Mo₂GaC in P6̄m2 by BLYP => DOS within ~0.2 eV of EF 0.603 states/eV per atom, average Fermi velocity 3.563 10⁵ m/s
BaCaSi4 in P-3m1 by DFT (LDA) => DOS within ~0.2 eV of EF 0.287 states/eV per atom
silver difluoride in P2₁/c, (001) biaxial strain, ε = +1% by DFT-PBEsol => DOS within ~0.2 eV of EF 0.440 states/eV per atom, E_strain 0.242 meV per atom, average in-plane stress (tensile positive) 0.260 GPa
CaAg2Si2 in I4/mmm by HSEsol => DOS within ~0.2 eV of EF 0.245 states/eV per atom
CaTiGa in P4/nmm, on the lattice of CaScGa by DFT-HSE06 => DOS within ~0.2 eV of EF 0.377 states/eV per atom
MnFeSn₂ in Fm3̄m by MS1 => DOS within ~0.2 eV of EF 0.664 states/eV per atom, average Fermi velocity 5.992 10⁵ m/s, spin polarization P close to the Fermi level -41.73 %, maximum atom-resolved spin moment 3.896 μB
B19 WIr, (100) biaxial strain, ε = +1.5% by SCAN => DOS within ~0.2 eV of EF 0.593 states/eV per atom, average Fermi velocity 5.790 10⁵ m/s, E_strain 14.41 meV per atom, average in-plane stress (tensile positive) 10.61 GPa
Mg₃RhCu₂ in P4/mmm by DFT-r2SCAN => DOS within ~0.2 eV of EF 0.310 states/eV per atom